Simulation summary

Task: estimate the PBEsol on HSE06 geometries result for C on O's site next to W on Hf's site in monoclinic HfO2 in P21/c (charge -2, spin 1, on the O site with 4 Hf at a mean 2.20 Å, about C1 symmetry, nucleus: O with 3 Hf at 2.10 to 2.23 Å and 1 W at 2.17 Å, 2.17 Å from the atom with the most spin).
Answer: Fermi contact hyperfine coupling a_iso of ¹⁷O -1.19 MHz, ¹⁷O dipolar hyperfine coupling T (A∥ = a_iso + 2T) -2.20 MHz, ¹⁷O quadrupolar coupling constant C_Q -1.89 MHz and spin-up minus spin-down electron count in the atom's Voronoi cell 0.056 electrons

Q: What does r²SCAN on HSE06 geometries give for the Zn–vacancy complex (Zn_Al–V_Al) in corundum (Al2O3) (charge -1, spin 3/2, about C1 symmetry, nucleus: O with 2 Al at 1.85 to 1.91 Å and 1 Zn at 2.14 Å, 3.12 Å from the atom with the most spin) (remark: the ground state is unsure; in a test radical the isotropic part was over 25% off the all-electron value)?
A: The Fermi contact hyperfine coupling a_iso of ¹⁷O is -29.3 MHz and the ¹⁷O dipolar hyperfine coupling T (A∥ = a_iso + 2T) is -33.3 MHz.